Calculated properties

Calculations on an interstitial Zn atom in hydrogenated amorphous silicon containing 10 at.% hydrogen (charge state q = 0, arithmetic mean over cells) with HSE06 on r2SCAN geometries (remark: not checked against measurements; a learned potential made the glass; a saddle is unconfirmed; a lower path may be missing; may be too low, as a lower state was found) yield a migration barrier over 10 Å from the lowest-energy site of 2.02 eV.
With r2SCAN+rVV10//rev-vdW-DF2, we obtain for Ni(PF3)4(ads) → Ni(PF3)3(ads) + PF3(ads) on Ni2Al3(10-11) with Al termination (remark: this method puts whole depositions too far uphill; an adsorbate has partly split) a ΔE_rxn (species adsorbed separately) of -2.32 eV.
With optB88-vdW//rev-vdW-DF2, we obtain for adsorbed SiCl4 on tetragonal MoSi2(112) (Si termination, 8.1 Cl/nm² preadsorbed) (periodic surface cell of 1.24 square nanometres) (remark: the same calculation in rev-vdW-DF2 missed its lab check on clean surfaces; the surface itself rearranges; the layer has a lower arrangement that the search missed; may include a further rebuilding of the surface) an Ead (negative = bound) of -0.51 eV and a change in adsorption energy relative to the clean surface (positive = weaker binding) of 0.01 eV.
Calculations on the (010) surface of ZrO2 in P21/c (baddeleyite structure, axes a < b < c, β = 99°, 15.7 Å slab, relaxed in the 1×1 cell, cut between atomic planes 0.08 Å apart, with O outermost on both sides, for the outermost O atom) with r2SCAN meta-GGA (remark: may depend on the slab's thickness; the slab may have begun to change phase, so it may depend on the thickness) yield an outward relaxation relative to the bulk-terminated position of -0.38 angstrom, a lateral atomic relaxation from the bulk-truncated position of 0.30 angstrom, a QTAIM atomic charge of -1.24 e and a minimum O-Zr distance of 1.982 angstrom.
Calculations on N_i in cubic In2O3 (total spin moment of 1 μB in the +2 charge state and 2 μB in the +1 charge state) with r2SCAN meta-GGA (remark: one vibration describes it poorly; the carrier changes its orbital on the way; the host also self-traps holes; from an extrapolated curve; such barriers missed their lab check, and real ones can be far lower) yield a classical hole-capture energy barrier from the crossing of the configuration-coordinate curves, initial charge +1 of 0.74 eV and a Marcus activation energy for hole capture by the defect in charge state +1 of 0.26 eV.
Calculations on a reaction intermediate of ReF6 + BCl3 → ReClF5 + BCl2F (ligand exchange, gas phase) (multiplicity 2, with the old bond retained and the new bond formed) with r2SCAN-D4//ωB97X-D3(BJ) (remark: not checked against measurements; strong spin-orbit coupling is left out) yield a H − H(separated reactants) at 298 K of 45.2 kJ/mol.
Calculations on the aqueous conversion of [Cr(C2H8NO)(OH)(H2O)4]³⁺ (octahedral, quartet, ligand bound by 1 alcohol OH, protonated at amine N and coordinated alcohol O) to [Cr(C2H7NO)(H2O)5]³⁺ (octahedral, quartet, ligand bound by 1 alcohol O, protonated at amine N) (balanced by liquid water; ligand, in any protonation state: ethanolamine) with ωB97M-V/SMD//B3LYP-D4 with 12 explicit outer waters and a learned potential's vibrations (remark: not checked against measurements; unsure by about 10 kJ/mol) yield a standard Gibbs free energy change at 25 °C of 4.0 kJ/mol.
With LAK on r2SCAN geometries, we obtain for an O atom (bonded to 3 In and 1 Zn; 3.55 Å from the defect) at an O vacancy with one H 2.2 Å away (charge -1; as H on metal; the missing O was bonded to 1 Ga and 2 Zn; the metals nearest to the vacant site are In at 1.6 Å, In at 1.8 Å, Ga at 2.5 Å, Zn at 2.6 Å and Zn at 3.2 Å) in amorphous InGaZnO_x (In/Ga/Zn molar ratio 2/1/3) (remark: such values missed their lab check; a learned potential made the glass; the structure isn't a minimum in HSE06; metals trap two of the electrons, and in HSE06 such forms are almost never as stable as charge +1; includes a lasting rearrangement of the glass) a ¹⁷O quadrupole coupling C_Q (eQV_zz/h) of 1.73 MHz.
Calculations on a surface N atom (bonded to 5 Ti, and to Al of the adsorbate; level with the adsorbate-free surface's top heavy atom) beside the adsorbed product of the step AlEt3 → AlEt2* + Et* on bare TiN(100) surface (surface concentration Γ = 0.86 nm⁻²) with RPBE ΔSCF on r2SCAN+rVV10 geometries (remark: its lab check passed, but had no case like this; the product may have lower forms) yield a N 1s BE (vs. EF, one-point calibration to experiment) of 397.16 eV and a N 1s chemical shift referenced to the substrate's own N 1s line of -0.06 eV.
With rev-vdW-DF2//r2SCAN+rVV10, we obtain for the reaction Sn* + 4 F* + 2 Si(CH3)3(OCH3)(g) → Sn vacancy + SnF2(OCH3)2(g) + 2 SiF(CH3)3(g) at a top Sn atom (originally bonded to 5 O and 1 F) on fluorinated rutile SnO2(110) surface with F coverage of 9.3 nm⁻² (in-plane supercell area: 1.29 nm2) (remark: r2SCAN+rVV10 missed its lab check on which materials etch; its electronic state is in doubt; sensitive to the slab's thickness) an overall energy of reaction per atom etched of 4.10 eV.
With DFT (PBEsol), we obtain for Ti at the Al site in the (111)-oriented Al3Sc/TiN coincidence-lattice interface with N-terminated TiN (interfacial solute density of one atom per 0.87 nm², 1:4 surface cells in coincidence at 0°, TiN side strained by -3.4% and -3.4%) (remark: the same calculation in r2SCAN missed its lab check; an idealized interface, with no sites tried inside the TiN; the conductor would break within itself first) a Rice-Wang change in work of separation per solute atom, solute on the Al3Sc fracture surface (negative if embrittling) of 1.85 eV.
With HSE06 on r2SCAN+rVV10 geometries, we obtain for Sn-doped polar orthorhombic ZrO2 (Pca2₁) with Sn on 6.25% of cation sites (in-plane lattice fixed to the polar phase's (111) plane at +2% biaxial strain, most stable orientation of this phase, one Zr30Sn2O64 special quasirandom structure) (remark: not checked against measurements) a highest occupied level relative to that of the polar Pca2_1 film, aligned at the anions of 0.00 eV and a conduction band edge relative to that of the polar Pca21 film, with levels aligned at the anions of 0.00 eV.
With PBEsol on rescaled r2SCAN geometries, we obtain for the interstitial-substitutional H-O pair, with O replacing Ni and displaced from the ideal lattice site, in cubic NiAl in #221 (structure type: CsCl, supercell size: 108 sites) (remark: not checked against measurements; the lone H has another site of nearly the same energy; may include binding to the vacancy beside O) an Eb of the most stable configuration found (Eb > 0 for attraction) of 0.358 eV.
Calculations on CCHCHCHCCHCHC* dissociation into CHCHCHC* and CCHCHC* on O-precovered Rh(111) (6.0 O/nm²) (periodic surface cell of 1.01 square nanometres) with optB88-vdW//rev-vdW-DF2 (remark: not checked against measurements; the layer rearranges into a higher form than its reference, and a lower one may exist) yield a ΔE_rxn (species adsorbed separately) of 0.42 eV.
Calculations on the reaction Cu(hfac)2* → Cu(hfac)* + hfac* on Al-terminated θ-CuAl2(001) precovered with 21.9 Cu per nm² (1.83 nm² cell, hfac: hexafluoroacetylacetonate) with harmonic transition-state theory on r2SCAN+rVV10//rev-vdW-DF2 (remark: the same calculation in rev-vdW-DF2 missed its lab check on clean surfaces' barriers; the surface itself rearranges; the layer rearranges into a lower form than its reference; it may split as it lands; counts from the reactant's rearranged layer; the layer is metastable; only an estimate, as no saddle converged; may be too fast, as any rise to the separated fragments isn't counted) yield a log10 of the rate constant of the forward reaction in s⁻¹ at 200 °C of 10.9, a log10 of the rate constant of the forward reaction in s⁻¹ at 300 °C of 11.2 and a log10 of the rate constant of the forward reaction in s⁻¹ at 400 °C of 11.3.
With ωB97M-V//r2SCAN+rVV10, we obtain for the ligand transfer F* + Hhfac → hfac* + HF, which hands hfac to a top Al atom (originally bonded to 2 O and 2 F) on surface-fluorinated α-Al2O3(0001), 10.2 F nm⁻² (in-plane supercell area: 1.37 nm2) (remark: not checked against measurements; the starting site has a lower form) an energy of the most stable bound state found, relative to the separated reactants of -1.48 eV and a ΔE from the most strongly bound state found to the isolated products of 0.75 eV.